| crystal | symmetry | case | theory | remark | result |
|---|---|---|---|---|---|
| amorphous InGaZnO4 | - | O atom (bonded to 2 In, 1 Ga and 1 Zn; 3.11 Å from the defect) at an O vacancy holding one H (charge +1; as H on metal; the missing O was bonded to 1 Ga and 3 Zn; nearest metals Zn at 1.8 Å, Zn at 1.9 Å, Zn at 2.6 Å, Ga at 3.0 Å and In at 3.4 Å) | DFT (r2SCAN) | such values missed their lab check; a learned potential made the glass | ¹⁷O QCC (C_Q) -2.99 MHz; EFG tensor asymmetry 0.55 |
| gas-phase reaction Fe(Me-amd)3 → Fe(Me-amd)2 + Me-amd | - | Me-amd: N,N'-dimethylacetamidinato | a collision-limit estimate on ωB97M(2)//PBE0-D3(BJ) | not checked against measurements; a ground state's spin is unsure | common logarithm of an upper bound on the high-pressure-limit rate constant in s⁻¹ at 200 °C -0.5; common logarithm of an upper bound on the high-pressure-limit rate constant in s⁻¹ at 300 °C 3.1; common logarithm of an upper bound on the high-pressure-limit rate constant in s⁻¹ at 400 °C 5.6 |
| reaction Ru(C6H6)(tmm)* → Ru(CH2C(CH)CH2)(C6H6)* + H* on Ru(0001) precovered with 12.6 O per nm² | - | 1.59 nm² cell, tmm: trimethylenemethane | r²SCAN+rVV10//rev-vdW-DF2 | the same calculation in rev-vdW-DF2 missed its lab check on clean surfaces' barriers; includes a transfer of charge that depends on the cell, and is probably overstated; the barrier may be too low, as DFT didn't follow the whole path | activation barrier relative to the adsorbed reactant 0.83 eV |
| low-quartz SiO2 (0001) surface covered with geminal silanols at 9.7 OH groups per nm² | - | etch step (*O)SiF3 + H2S(g) → *OH + SiF3(SH)(g) (H2S breaking the last Si-O back bond; once the site has reacted with 1 HF), periodic slab with a lateral area of 1.44 nm² | r²SCAN+rVV10 | this method missed its lab check on barriers | intrinsic activation barrier (referenced to the adsorbed reactants) 1.86 eV; TS energy relative to isolated reactants 1.41 eV; E(TS) − E(adsorbed products) 1.19 eV |
| bare Mo(110) slab | - | reaction Mo(CO)6 → Mo(CO)5* + CO* at a full inhibitor layer of 2,2,6,6-tetramethyl-3,5-heptanedione (enol) (bound by Hthd → C11H19O2* + ½ H2; 1.3 per nm²), 1.54 nm² surface unit cell, gas-phase pressure of 10 Pa | transition-state theory on r²SCAN+rVV10 | not checked against measurements; from a constrained structure, not a true saddle; the rate leaves out the wait in a deeper state, so may be far too fast; the top may be a constrained point on the way into the layer; with estimated vibrations | log10 of the net rate per site in s⁻¹ at 150 °C, ignoring competing reactions 3.3; log10 of the net rate per site in s⁻¹ at 250 °C, ignoring competing reactions 2.3; log10 of the net rate per site in s⁻¹ at 350 °C, ignoring competing reactions 1.7 |
| clean Ge(100)-p(2×2) with buckled dimers | - | Cl atom (in BCl2; bonded to B; one of 2 alike) of reacted BCl3 (split into BCl2 (on Ge) and Cl (on Ge)), coverage 0.78 × 10¹⁴ cm⁻² | PBEsol ΔSCF on r²SCAN+rVV10 geometries | not checked against measurements; other products may be lower; less sure, as electrons probably drifted into a level that the hole pulls down | Cl 2p3/2 core-level shift with respect to B-bound Cl in gaseous BCl3 -2.19 eV |
| Si-terminated TiSi(210) (lattice constants b < c < a) with adsorbed Ti(CH3) | - | - | rev-vdW-DF2 | - | net QTAIM charge on the adsorbate 0.41 e; adsorption-induced work function change at a coverage of one adsorbate per 0.97 nm² -0.72 eV; highest adsorbate normal-mode frequency (harmonic approximation) 2910 cm^-1 |
| amorphous Ga-Zn-O with Ga:Zn = 1:5 | - | interstitial H (charge -1; with two electrons trapped on metals) | DFT (r2SCAN) | not checked against measurements; a learned potential made the glass; without the cell's charged background, about 0.2 eV higher per unit of positive charge; with the core hole its sign may differ; some sites may ionize in a larger cell; most sites include a lasting rearrangement of the glass; most sites are probably less stable than at charge +1 | initial-state O 1s BE shift (avg. over non-OH O within 4 Å of the defect vs. same atoms without it, avg. of 8 sites) -0.05 eV; initial-state O 1s binding energy shift (averaged over non-hydroxyl O within 4 Å of the defect, relative to the same atoms in the defect-free structure, minimum of 8 sites) -0.19 eV; initial-state O 1s BE shift (avg. over non-OH O within 4 Å of the defect vs. same atoms without it, max. of 8 sites) 0.10 eV |
| initially bare amorphous Al2O3 surface after substitution of 2 F for each of 0.9 O atoms per nm² | - | reaction O(surface) + 2 HF(g) → 2 F(surface) + H2O(g), lateral cell area of 1.11 nm² | r²SCAN+rVV10 | not checked against measurements; a rebuilt layer, which a real surface needn't reach; one patch of a glass that a learned potential made; the slab may be too thin | coverage-averaged reaction energy, 0 → this coverage -3.25 eV |
| isolated slab with 2 metal-atom layers built from bulk P42/nmc ZrO2 in the (101) orientation | - | hkl for a 3.6 × 3.6 × 5.2 Å cell, adsorbate-free, in-plane cell optimized, areas quoted as cleaved | r²SCAN+rVV10 | not checked against measurements; the film left that phase as it relaxed, and what it became depends on the search | surface excess energy per unit area relative to the parent crystal, averaged over both sides 1.048 J/m^2; ΔE_tot w.r.t. the bulk P21/c phase 804.3 meV per cation; absolute vacuum-level difference between the two surfaces 0.00 eV |
| aqueous cleavage of the Si-O bond of Si(OSi(OH)3)2F-OSi(OH)3 (a cluster model of SiO2) by HF2⁻ | - | microsolvated by 3 extra waters, 1 mol/L etchant, associative route | ωB97M-V/C-PCM//B3LYP-D4 | this method missed its lab check; the change with temperature is unreliable | decadic logarithm of the Eyring–Polanyi rate per bond in s⁻¹ at 80 °C with etchant at 1 mol dm⁻³ 4.1 |
| gaseous AlCl(NHMe) | - | name: chloro(methylamido)aluminium | binary-encounter-Bethe (BEB) theory on Hartree-Fock orbitals with an ωB97M-V threshold | not checked against measurements | electron-impact TICS at 10 eV 0.341 Å²; electron-impact TICS at 12 eV 0.856 Å²; electron-impact TICS at 15 eV 2.15 Å²; electron-impact TICS at 20 eV 4.79 Å²; electron-impact TICS at 30 eV 8.28 Å²; electron-impact TICS at 50 eV 10.9 Å² |
| amorphous HfO2 with 6.7 OH per nm² | - | reaction O-[C3H9Si]* + Hf(NMe2)4 → O-Hf(NMe2)3* + [C3H9Si]NMe2 (Hf(NMe2)4 = tetrakis(dimethylamido)hafnium) at a full inhibitor layer of (dimethylamino)trimethylsilane (bound by SiMe3(NMe2) + H* → SiC3H9* + C2H7N; 2.5 per nm²), 1.19 nm² cell | ωB97M-V//r²SCAN+rVV10 | not checked against measurements; one patch of a glass that a learned potential made; other bonds change too | reaction energy with the products still adsorbed, referenced to the separated reactants -0.48 eV; net reaction energy with reactants and products at infinite separation -0.19 eV |
| Si(110):H with one H on every top-layer Si atom, after uptake of 4.8 HF per nm² | - | lateral cell area of 1.25 nm² | rev-vdW-DF2//r²SCAN+rVV10 | a rebuilt layer, which a real surface needn't reach; r2SCAN+rVV10 missed its lab check on level shifts | surface-modification-induced change in vacuum level relative to the electrostatic potential at the slab center 0.60 eV |
| gaseous NbO(NH2)⁻ | - | quartet, anion of: amidooxoniobium | r²SCAN-D4//ωB97X-D3(BJ) | the doublet is spin-contaminated, so the true gap may differ much; a ground state's spin is unsure | Eel(doublet) − Eel(quartet) 0.15 eV |
| wurtzite GaN | P63mc | vacancy on the N sublattice, q = +3, defect density 1×10²⁰ cm⁻³, without phonon-carrier scattering, orientational average | HSE06 (partly with r²SCAN force constants) + T-matrix and Boltzmann transport | the same calculation in r2SCAN missed its lab check on dopants that give free carriers; the defect's scattering is probably a little low; a lower structure may have been missed; this charge state may not be the stable one | lattice thermal conductivity at room temperature with a boundary scattering length of 20 nm 14.7 W/(m K); lattice thermal conductivity at room temperature with a boundary scattering length of 100 nm 29.3 W/(m K); lattice thermal conductivity at room temperature with a boundary scattering length of 1000 nm 51.9 W/(m K) |
| atomic Rh adsorbed on the Al-terminated (210) facet of RhAl (structure type CsCl) | - | ideal surface with the energetically preferred termination | DFT (r2SCAN) | not checked against measurements; uses lower magnetic states in which it wasn't relaxed | Vineyard attempt frequency along [001] 18 THz; size of the imaginary frequency along the reaction coordinate at the transition state, migration along [001] 1.4 THz |
| amorphous In-Ga-Zn oxide (In:Ga:Zn = 10:1:1) | - | O atom (bonded to 3 In; 2.26 Å from the defect) at an O vacancy holding two H (charge +2; as one H on metal and a hydroxyl; the missing O was bonded to 4 In; nearest metals In at 2.1 Å, In at 2.2 Å, In at 2.3 Å, In at 2.3 Å and In at 3.4 Å) | LAK on r²SCAN geometries | such values missed their lab check; a learned potential made the glass | ¹⁷O QCC (C_Q) 2.48 MHz |
| a-InGaZnO (In:Ga:Zn = 3:2:1) with one O atom replaced by N | - | host O site with Ga/Zn/Zn/In neighbours originally at 1.87/2.04/2.09/2.10 Å | HISS | a learned potential made the glass; not checked against measurements, and a related check on crystals missed; a single hole may be bound too weakly; one site in one model | transition level ε(0/-) measured down from the CBM 1.59 eV; transition level ε(0/-) measured from the VBM 1.87 eV |
| 3C-SiC | F-43m | Hf on C's site, neutral, Hf relaxed off the site, like an interstitial beside a vacancy, 1e20 defects/cm³ | HSE06 (partly with r²SCAN force constants) + T-matrix and Boltzmann transport | the same calculation in r2SCAN missed its lab check; may not be converged in the phonon mesh; from a small supercell, whose images affect the defect strongly | thermal conductivity (lattice part, 200 K) 149 W/(m K); thermal conductivity (lattice part, 400 K) 109 W/(m K); thermal conductivity (lattice part, 600 K) 88.2 W/(m K) |
| SiH(ads) → H(ads) + Si(ads) on NiSi(111) (Ni/Si termination) | - | - | rev-vdW-DF2 | this method missed its lab check | activation barrier relative to the adsorbed reactant 0.56 eV |
| sinoite (Si2N2O) | - | (F_{O}–H_{i}) defect complex, charge -1, spin 1/2, about Cs symmetry, nucleus: Si with 1 O at 1.64 Å and 3 N at 1.72 to 1.73 Å, 3.07 Å from the atom with the most spin, mean of 2 alike | PBEsol on HSE06 geometries | this charge is never the stable one; the isotropic part lacks core polarization | ²⁹Si isotropic hyperfine coupling constant -25.9 MHz; b(²⁹Si) (A∥ = a + 2b) -1.38 MHz |
| ReO2(NH2) + O⁺ + 2e⁻ channel in the electron ionization of gas-phase ReO3(NH2) | - | - | CCSD(T)//ωB97X-D3(BJ) | not checked against measurements; some of this molecule's thresholds have a large triples correction | thermodynamic threshold (T = 0 K) 19.28 eV |